Computed values

[PBEsol ΔSCF on r2SCAN+rVV10 geometries] bare a-InGaZnO4, C atom (bonded to 3 H and In; C-In 2.18 Å) of intact adsorbed (3-dimethylaminopropyl)dimethylindium, surface coverage 0.86 nm⁻² (remark: its lab check passed, but had no case like this; one small patch, and a learned potential made the glass; partly dissociated, with a bond stretched by over 18%; at best metastable, as a reacted form is lower): C 1s XPS peak position on a binding-energy scale zeroed at the adsorbate-free surface's vacuum level and calibrated with one measured line = 290.23 eV
[PBEsol ΔSCF on r2SCAN+rVV10 geometries] β-Si3N4(0001) with 6.0 NH2 and 6.0 NH per nm², C atom (in C13H17HfO; bonded to H, 2 C and Hf; one of 8 alike) of the adsorbed product of the step N-H* + Hf(MeCp)2Me(OMe) → N-Hf(MeCp)2(OMe)* + CH4, coverage 0.67 per nm² (remark: its lab check passed, but had no case like this; the product may have lower forms): C 1s XPS peak position on a binding-energy scale zeroed at the adsorbate-free surface's vacuum level and calibrated with one measured line = 288.81 eV
[r2SCAN ΔSCF on r2SCAN+rVV10 geometries] a-SiO2 with OH coverage of 4.1 nm⁻², C atom (in a molecule with no bond to the surface; bonded to 2 H and 2 C) of intact adsorbed Si(nPr)(OMe)3, surface coverage 0.69 nm⁻² (remark: its lab check passed, but had no case like this; one small patch, and a learned potential made the glass; the surface is metastable, as it has a lower form): C 1s XPS peak position on a binding-energy scale zeroed at the adsorbate-free surface's vacuum level and calibrated with one measured line = 290.07 eV
[PBEsol ΔSCF on r2SCAN+rVV10 geometries] OH-terminated m-HfO2(-111) (terminal OH: 2.3 nm⁻², bridging OH: 2.3 nm⁻²), C atom (in CO2; bonded to 2 O, and to O of the surface) of reacted CO2 (turned into CHO3 (with OH from the slab, on Hf)), surface coverage 0.76 nm⁻² (remark: its lab check passed, but had no case like this; other products may be lower; less sure, as electrons probably drifted into a level that the hole pulls down): C 1s XPS peak position on a binding-energy scale zeroed at the adsorbate-free surface's vacuum level and calibrated with one measured line = 295.07 eV
[r2SCAN ΔSCF on r2SCAN+rVV10 geometries] NH2/H-terminated Si(100)-(2×1) (one of each per dimer, all NH2 on the same side of the dimer row), C atom (in C5H8O2; bonded to O and 2 C, and to Si of the surface) of reacted acetylacetone (enol) (inserted into a surface Si-Si bond), surface coverage 0.85 nm⁻² (remark: other products may be lower): C 1s XPS peak position on a binding-energy scale zeroed at the adsorbate-free surface's vacuum level and calibrated with one measured line = 290.25 eV
[PBEsol ΔSCF on r2SCAN+rVV10 geometries] bare AlN(10-10), C atom (bonded to 3 H and N; one of 2 alike) of intact adsorbed HNMe2, coverage 1.08 per nm² (remark: its lab check passed, but had no case like this): C 1s XPS peak position on a binding-energy scale zeroed at the adsorbate-free surface's vacuum level and calibrated with one measured line = 291.39 eV
[r2SCAN ΔSCF on r2SCAN+rVV10 geometries] clean NiAl(110) surface, C atom (bonded to 3 H and C) of intact adsorbed HNEtMe, surface coverage 1.08 nm⁻² (remark: its lab check passed, but had no case like this; the hole is probably overscreened in this small cell; a charge-transfer final state, so the main line may lie higher): C 1s BE (vs. E_F, one-point calibration to experiment) = 286.05 eV
[RPBE ΔSCF on r2SCAN+rVV10 geometries] Ir(111) slab with a p(2×2) array of O adatoms in threefold fcc positions (¼ monolayer), C atom (bonded to 2 H and C, and to Ir of the surface; one of 2 alike) of intact adsorbed C2H4, surface coverage 0.98 nm⁻²: C 1s BE (vs. E_F, one-point calibration to experiment) = 283.63 eV
[PBEsol ΔSCF on r2SCAN+rVV10 geometries] bare Cu(111) surface, C atom (bonded to 2 N, and to Cu of the surface) of intact adsorbed 1,3-dimethylimidazol-2-ylidene, surface coverage 1.14 nm⁻² (remark: its lab check passed, but had no case like this): C 1s BE (vs. E_F, one-point calibration to experiment) = 285.83 eV
[r2SCAN ΔSCF on r2SCAN+rVV10 geometries] clean TiN(100) surface, C atom (in C6H18N3Sn; bonded to 3 H and N; one of 6 alike) of reacted Sn(NMe2)4 (split into C6H18N3Sn (on Ti) and C2H6N (on Ti)), surface coverage 0.86 nm⁻² (remark: its lab check passed, but had no case like this; other products may be lower; the hole is probably overscreened in this small cell): C 1s BE (vs. E_F, one-point calibration to experiment) = 286.21 eV
[PBEsol ΔSCF on r2SCAN+rVV10 geometries] hydroxylated (0001) surface of α-Al2O3 with a bridging OH density of 15.3 nm⁻², C atom (in a molecule with no bond to the surface; bonded to 2 H, O and C) of intact adsorbed EtOH, surface coverage 0.73 nm⁻²: C 1s XPS peak position on a binding-energy scale zeroed at the adsorbate-free surface's vacuum level and calibrated with one measured line = 291.19 eV
[RPBE ΔSCF on r2SCAN+rVV10 geometries] gaseous N,N'-dimethyl-2,4-pentanediimine (enamine) (Hnacnac), C atom (bonded to 3 H and C; C-C 1.50 Å), in the isolated-molecule limit: C 1s ionization potential (IP, relative to vacuum, aligned to one experimental line) = 290.62 eV, C 1s core-level shift with respect to C bound to 4 H atoms in gaseous CH4 = -0.22 eV
[r2SCAN ΔSCF on r2SCAN+rVV10 geometries] O(2×2)/Ru(0001) surface with hcp-site O at 1/4 ML coverage, C atom (bonded to 3 H and C) of intact adsorbed BuNH2, surface coverage 0.99 nm⁻² (remark: its lab check passed, but had no case like this; the hole is probably overscreened in this small cell): C 1s BE (vs. E_F, one-point calibration to experiment) = 284.64 eV
[r2SCAN ΔSCF on r2SCAN+rVV10 geometries] bare W(110) surface, C atom (in C4F3; bonded to F and C, and to 2 W of the surface) of reacted hexafluorobutadiene (split into 3 × F (on W) and C4F3 (on W)), surface coverage 0.88 nm⁻² (remark: its lab check passed, but had no case like this; other products may be lower): C 1s BE (vs. E_F, one-point calibration to experiment) = 285.29 eV
[PBEsol ΔSCF on r2SCAN+rVV10 geometries] bare Mo(110) surface, C atom (in C2H6In; bonded to 3 H and In) of the adsorbed product of the step InMe3 → InMe2* + Me*, surface coverage 0.89 nm⁻² (remark: its lab check passed, but had no case like this; the product may have lower forms; a charge-transfer final state, so the main line may lie higher): C 1s BE (vs. E_F, one-point calibration to experiment) = 283.76 eV
[RPBE ΔSCF on r2SCAN+rVV10 geometries] clean C54-TiSi2(001) slab, C atom (bonded to H, O and 2 C) of intact adsorbed iPrOH, surface coverage 0.64 nm⁻² (remark: its lab check passed, but had no case like this; the thin slab distorts; the surface is metastable, as it has a lower form): C 1s BE (vs. E_F, one-point calibration to experiment) = 287.46 eV
[RPBE ΔSCF on r2SCAN+rVV10 geometries] bare Co(0001) surface, C atom (bonded to 3 H and Si; one of 2 alike) of intact adsorbed SiMe2(NMe2)2, surface coverage 1.19 nm⁻² (remark: its lab check passed, but had no case like this; the hole is probably overscreened in this small cell): C 1s BE (vs. E_F, one-point calibration to experiment) = 284.67 eV